Simulation summary

Within r²SCAN+rVV10, zircon-type ScPO4 (space group I41/amd) (remark: doubtful: it includes the strain energy of another functional's geometry) is found to have an E_f of -3.28 eV atom⁻¹.
Within DFT (PBE), SnCs2I6 double perovskite is found to have an E_f of -1.06 eV atom⁻¹.
Ga4Al3InP8 (space group Pm) was studied in MACE-MPA-0 (machine-learned potential), where its E_f equals -0.47 eV atom⁻¹.
Within PBEsol+D3, ZnMgSi2N4 (space group Pc, no. 7) (remark: doubtful: it includes the strain energy of another functional's geometry) is found to have an E_f of -1.14 eV atom⁻¹.
Within vdW-DF, a sheet of NbS2 (space group P-3m1) (1 layer) is found to have an E_f of -1.16 eV atom⁻¹.
Within DFT (PBEsol), BiSc3O6 (space group R3, no. 146) is found to have an E_f of -3.02 eV atom⁻¹.
Sn2Si4C5Ge (space group Cm) was studied in PET-OMat-S (machine-learned potential), where its E_f equals 0.30 eV atom⁻¹.
Within AM05, OsRu3GeSn3 (space group P1, no. 1) is found to have an E_f of -0.01 eV atom⁻¹.
GeSi2N4 (space group I-42d, no. 122) was studied in DFT (PBEsol) (remark: doubtful), where its E_f equals -0.84 eV atom⁻¹.
Within DFT (PBE), SnPb2SeTe2 (space group P-3m1, no. 164) is found to have an E_f of -0.42 eV atom⁻¹.
θ-Al2O3 was studied in SevenNet-0+D3(BJ) (machine-learned potential), where its E_f equals -3.11 eV atom⁻¹. As measured, Al2O3 (α, R-3c) has a formation enthalpy of -1675.7 kJ/mol, or -3.4735 eV/atom.
Within PET-OMAD-S (machine-learned potential), Ru6La2SiGe3 (space group P-6m2, no. 187) is found to have an E_f of -0.47 eV atom⁻¹.
δ-GaSe (space group P63mc) was studied in r²SCAN+D3(BJ) (remark: doubtful: it includes the strain energy of another functional's geometry), where its E_f equals -0.69 eV atom⁻¹. As measured, GaSe (phase not stated) has a formation enthalpy of -145 kJ/mol (single crystal, 298.15 K, combustion and synthesis calorimetry).
BiInCuZr (space group P4/nmm, no. 129) was studied in PET-OMat-S (machine-learned potential), where its E_f equals -0.11 eV atom⁻¹.
Within r2SCAN meta-GGA, ZrSnS4 (space group P2/m) (remark: doubtful: it includes the strain energy of another functional's geometry) is found to have an E_f of -1.09 eV atom⁻¹.
Within DFT-LDA, In3TeSeS (space group Cm) (remark: doubtful: it includes the strain energy of another functional's geometry) is found to have an E_f of -0.46 eV atom⁻¹.
Within r²SCAN+rVV10, ilmenite-type TiNiO3 (remark: not the ground state; doubtful: it includes the strain energy of another functional's geometry) is found to have an E_f of -2.53 eV atom⁻¹. Experimentally, it has a formation enthalpy of -1202.4 kJ/mol (298 K).
NbTaCN (space group Pmm2, no. 25) was studied in r2SCAN meta-GGA, where its E_f equals -0.85 eV atom⁻¹.
Within DFT (PBEsol), HfSn3O8 (space group C2/m) is found to have an E_f of -2.18 eV atom⁻¹.
Within DFT (PBE), Cd2Y (space group P6/mmm, no. 191) is found to have an E_f of -0.35 eV atom⁻¹.
Al3InZn (space group P-1, no. 2) was studied in DFT (PBE) (remark: doubtful: it includes the strain energy of another functional's geometry), where its E_f equals 0.13 eV atom⁻¹.
Ga3InAl2Sb6 (space group Cm, no. 8) was studied in r2SCAN meta-GGA, where its E_f equals -0.24 eV atom⁻¹.
Within DFT-LDA, alpha-quartz GeO2 (remark: doubtful: it includes the strain energy of another functional's geometry) is found to have an E_f of -1.74 eV atom⁻¹. Measurements on it find a formation enthalpy of -132.3 kcal/mol (hexagonal, α-quartz type, 298 K).
orthorhombic TaLaO4 was studied in r2SCAN meta-GGA (remark: doubtful: it includes the strain energy of another functional's geometry), where its E_f equals -3.56 eV atom⁻¹.